Q: What does r2SCAN+SOC give for C3H5NO3 (P21/c)?
A: The spin-orbit-induced spin splitting in the valence band is 0.00 meV, the k-linear spin-splitting coefficient of the valence band is 0.00 eV Å, the conduction-electron spin splitting is 0.00 meV and the conduction band spin splitting parameter αc is 0.00 eV Å.

Task: estimate the r2SCAN+SOC result for BaLiP (P-6m2).
Answer: spin-orbit-induced spin splitting in the valence band 0.00 meV and conduction-electron spin splitting 0.00 meV

Q: What does r2SCAN+SOC give for La2N2Pd (I4/mmm)?
A: The spin-orbit-induced spin splitting in the valence band is 0.00 meV, the k-linear spin-splitting coefficient of the valence band is 0.00 eV Å, the conduction-electron spin splitting is 0.00 meV and the conduction band spin splitting parameter αc is 0.00 eV Å.

Task: estimate the r2SCAN+SOC result for InLaPo2 (Amm2).
Answer: spin-orbit-induced spin splitting in the valence band 61 meV, conduction-electron spin splitting 13 meV and conduction band spin splitting parameter αc 0.97 eV Å

Task: estimate the r2SCAN+SOC result for Br2ClK5O (Immm).
Answer: spin-orbit-induced spin splitting in the valence band 0.00 meV, k-linear spin-splitting coefficient of the valence band 0.00 eV Å, conduction-electron spin splitting 0.00 meV and conduction band spin splitting parameter αc 0.00 eV Å

Q: What does r2SCAN+SOC give for O4SiZn2 (I-42m)?
A: The spin-orbit-induced spin splitting in the valence band is 0.00 meV and the conduction-electron spin splitting is 0.00 meV.

Q: What does r2SCAN+SOC give for Ag2BaCl6Rb2 (C2/m)?
A: The spin-orbit-induced spin splitting in the valence band is 0.00 meV, the k-linear spin-splitting coefficient of the valence band is 0.00 eV Å, the conduction-electron spin splitting is 0.00 meV and the conduction band spin splitting parameter αc is 0.00 eV Å.

Task: estimate the r2SCAN+SOC result for CaCs2S4Sn2 (C2/m).
Answer: spin-orbit-induced spin splitting in the valence band 0.00 meV, k-linear spin-splitting coefficient of the valence band 0.00 eV Å, conduction-electron spin splitting 0.00 meV and conduction band spin splitting parameter αc 0.00 eV Å

Task: estimate the r2SCAN+SOC result for Ag4GeO4 (P-1).
Answer: spin-orbit-induced spin splitting in the valence band 0.00 meV, k-linear spin-splitting coefficient of the valence band 0.00 eV Å, conduction-electron spin splitting 0.00 meV and conduction band spin splitting parameter αc 0.00 eV Å

Task: estimate the r2SCAN+SOC result for Ba2CaO8V2 (R-3m).
Answer: spin-orbit-induced spin splitting in the valence band 0.00 meV, k-linear spin-splitting coefficient of the valence band 0.00 eV Å, conduction-electron spin splitting 0.00 meV and conduction band spin splitting parameter αc 0.00 eV Å

Task: estimate the r2SCAN+SOC result for BiClTe (P63mc).
Answer: spin-orbit-induced spin splitting in the valence band 160 meV, conduction-electron spin splitting 100 meV and conduction band spin splitting parameter αc 1.8 eV Å

Q: What does r2SCAN+SOC give for HgO6TeZr (P-31c)?
A: The spin-orbit-induced spin splitting in the valence band is 0.00 meV, the k-linear spin-splitting coefficient of the valence band is 0.00 eV Å, the conduction-electron spin splitting is 0.00 meV and the conduction band spin splitting parameter αc is 0.00 eV Å.

Task: estimate the r2SCAN+SOC result for ClF8Ta (Pcca).
Answer: spin-orbit-induced spin splitting in the valence band 0.00 meV, k-linear spin-splitting coefficient of the valence band 0.00 eV Å, conduction-electron spin splitting 0.00 meV and conduction band spin splitting parameter αc 0.00 eV Å

Q: What does r2SCAN+SOC give for C4H10N2S (P21/c)?
A: The spin-orbit-induced spin splitting in the valence band is 0.00 meV, the k-linear spin-splitting coefficient of the valence band is 0.00 eV Å, the conduction-electron spin splitting is 0.00 meV and the conduction band spin splitting parameter αc is 0.00 eV Å.

Task: estimate the r2SCAN+SOC result for Br9Cs3PbSr2 (P-3m1).
Answer: spin-orbit-induced spin splitting in the valence band 0.00 meV, k-linear spin-splitting coefficient of the valence band 0.00 eV Å, conduction-electron spin splitting 0.00 meV and conduction band spin splitting parameter αc 0.00 eV Å

Task: estimate the r2SCAN+SOC result for C6H20N2O9Pt (P-1).
Answer: spin-orbit-induced spin splitting in the valence band 0.00 meV, k-linear spin-splitting coefficient of the valence band 0.00 eV Å, conduction-electron spin splitting 0.00 meV and conduction band spin splitting parameter αc 0.00 eV Å

Task: estimate the r2SCAN+SOC result for iodopyromorphite (IO12P3Pb5).
Answer: spin-orbit-induced spin splitting in the valence band 0.00 meV, k-linear spin-splitting coefficient of the valence band 0.00 eV Å, conduction-electron spin splitting 0.00 meV and conduction band spin splitting parameter αc 0.00 eV Å

Q: What does r2SCAN+SOC give for Cl9In5 (R-3c)?
A: The spin-orbit-induced spin splitting in the valence band is 0.00 meV, the k-linear spin-splitting coefficient of the valence band is 0.00 eV Å, the conduction-electron spin splitting is 0.00 meV and the conduction band spin splitting parameter αc is 0.00 eV Å.

Task: estimate the r2SCAN+SOC result for AsBaNbO6 (P312).
Answer: spin-orbit-induced spin splitting in the valence band 7 meV, k-linear spin-splitting coefficient of the valence band 0.13 eV Å and conduction-electron spin splitting 0.00 meV

Q: What does r2SCAN+SOC give for K2O4SnZn (I-4)?
A: The spin-orbit-induced spin splitting in the valence band is 0.00 meV and the conduction-electron spin splitting is 0.00 meV.

Q: What does r2SCAN+SOC give for F4Zr (P-1)?
A: The spin-orbit-induced spin splitting in the valence band is 0.00 meV, the k-linear spin-splitting coefficient of the valence band is 0.00 eV Å, the conduction-electron spin splitting is 0.00 meV and the conduction band spin splitting parameter αc is 0.00 eV Å.

Q: What does r2SCAN+SOC give for C32H32N2 (P-1)?
A: The spin-orbit-induced spin splitting in the valence band is 0.00 meV, the k-linear spin-splitting coefficient of the valence band is 0.00 eV Å, the conduction-electron spin splitting is 0.00 meV and the conduction band spin splitting parameter αc is 0.00 eV Å.

Task: estimate the r2SCAN+SOC result for C24H24N2O8 (P-1).
Answer: spin-orbit-induced spin splitting in the valence band 0.00 meV, k-linear spin-splitting coefficient of the valence band 0.00 eV Å, conduction-electron spin splitting 0.00 meV and conduction band spin splitting parameter αc 0.00 eV Å

Q: What does r2SCAN+SOC give for C17H11BrN2 (P-1)?
A: The spin-orbit-induced spin splitting in the valence band is 0.00 meV, the k-linear spin-splitting coefficient of the valence band is 0.00 eV Å, the conduction-electron spin splitting is 0.00 meV and the conduction band spin splitting parameter αc is 0.00 eV Å.